Computed values

With MS-B86bl, we obtain for a neutral O interstitial in BaTi4S8 in R-3m (26-atom cell) a density of states within about 0.4 eV of the Fermi level of 0.462 states/eV per atom.
Calculations on BiSb₃SeTe₅ in No. 8 with r2SCAN+D3(BJ) yield a volume of 32.4 Å³ per atom.
With vdW-DF, we obtain for the (010) surface of KTaO3 in C2/c (10.6 Å film) an electron affinity of 2.49 eV.
Calculations on HfK₂H₆ (10-10) in No. 189 (film thickness 21.7 Å) with DFT-HSE06 yield a distance between the film's outermost nuclei of 19.84 Å and a shortest distance between two atoms of 1.940 Å.
With DFT-r2SCAN, we obtain for Se substituting for Mg (6-fold site) in Mg3Nb6O11 in P-3m1 (1 in 6) a lattice constant a of 6.039 Å, a lattice constant c of 7.725 Å, a mean distance from the doped site to its 6 nearest neighbours of 2.534 Å and a change in volume per atom of 3.189 %.
Calculations on Ga₃Ba₂Ge in No. 191 with vdW-DF-C09 yield a density of states within about 0.4 eV of the Fermi level of 0.473 states/eV per atom.
With PBEsol+DMFT, we obtain for Mn incorporated on the Cu sublattice (site 2 of 3) in Cu₃NiCo₆ in No. 156 (16.7% Mn substitution) a largest lasting moment of a d shell in the paramagnet of 0.919 μB and a largest instantaneous moment of a d shell of 2.125 μB.
Calculations on a neutral Mn vacancy in AlMn₂Cr in No. 123 (32 atoms per supercell, pure elements as reference) with DFT-r2SCAN (remark: doubtful) yield a formation energy of 12.58 eV.